Crystal	Space group	Method	Result
V₃Cr₃C	Fd3̄m	r2SCAN meta-GGA	fraction of the positive contribution to thermal expansion canceled by modes with negative Grüneisen parameters at 300 K (r2SCAN) 0.00 %; mean linear thermal expansion coefficient at 300 K within the full quasi-harmonic approximation (r2SCAN) 5.9 ×10⁻⁶ K⁻¹
Sc₉Al₃O₂	P3̄m1	r2SCAN meta-GGA	fraction of the positive contribution to thermal expansion canceled by modes with negative Grüneisen parameters at 300 K (r2SCAN) 0.00 %; mean linear thermal expansion coefficient at 300 K within the full quasi-harmonic approximation (r2SCAN) 11.0 ×10⁻⁶ K⁻¹
ZnPdO2	P42/mmc	r2SCAN meta-GGA	fraction of the positive contribution to thermal expansion canceled by modes with negative Grüneisen parameters at 300 K (r2SCAN) 31 %
Li3P	Fm-3m	r2SCAN+rVV10	fraction of the positive contribution to thermal expansion canceled by modes with negative Grüneisen parameters at 300 K (r2SCAN) 0.00 %; Eα² at 300 K (Young's modulus E, mean linear CTE α from dispersion-corrected r2SCAN) 126.7 J/(m³ K²)
La₆IrO₁₂	R3̄	r2SCAN meta-GGA	fraction of the positive contribution to thermal expansion canceled by modes with negative Grüneisen parameters at 300 K (r2SCAN) 0.00 %; mean linear thermal expansion coefficient at 300 K within the full quasi-harmonic approximation (r2SCAN) 9.1 ×10⁻⁶ K⁻¹
SmScO₃	Pnma	r2SCAN meta-GGA	fraction of the positive contribution to thermal expansion canceled by modes with negative Grüneisen parameters at 300 K (r2SCAN) 0.00 %; mean linear thermal expansion coefficient at 300 K within the full quasi-harmonic approximation (r2SCAN) 8.0 ×10⁻⁶ K⁻¹
FeCoGa	P3̄m1	r2SCAN meta-GGA	fraction of the positive contribution to thermal expansion canceled by modes with negative Grüneisen parameters at 300 K (r2SCAN) 0.00 %; mean linear thermal expansion coefficient at 300 K within the full quasi-harmonic approximation (r2SCAN) 13.6 ×10⁻⁶ K⁻¹; per-kelvin thermal expansion mismatch stress on a silicon wafer (using the r2SCAN expansivity) 2.06 MPa/K
Na₇Sr₈Mg₉	R3̄m	r2SCAN meta-GGA	fraction of the positive contribution to thermal expansion canceled by modes with negative Grüneisen parameters at 300 K (r2SCAN) 0.00 %; mean linear thermal expansion coefficient at 300 K within the full quasi-harmonic approximation (r2SCAN) 30.6 ×10⁻⁶ K⁻¹; adiabatic temperature change with pressure dT_ad/dP (300 K, r2SCAN) 21.3 K/GPa